## gas-phase reaction Al(N(CH3)2)2(acac) → Al(N(CH3)2)2(CH3) + CH3C(O)CHCO, acac: acetylacetonate
ωB97M-V//PBE0-D3(BJ) results
remark: not checked against measurements
molar reaction enthalpy at 298 K: 332.4 kJ/mol

## aqueous-phase Ge–Si bond scission by HF2⁻ in the Ge(OSiH3)2(SiH3)-SiH3 model cluster for SiGe under native oxide, 3 further explicit waters, etchant at 1 mol/L, associative path
ωB97M-V/SMD//B3LYP-D4 results
remark: this method missed its lab check; rough, as its top isn't a saddle; ωB97M-V's barriers for Ge and SiGe are far above those from measured etch rates
activation free energy at 25 °C (largest rise from the reactants or any earlier minimum): 141.9 kJ/mol
log10 of the reaction rate per bond in 1/s from the Eyring equation at 25 °C with 1 M etchant: -12.1
log10 k_Eyring (second order, per bond, k in L mol⁻¹ s⁻¹, dilute limit, 25 °C): -12.1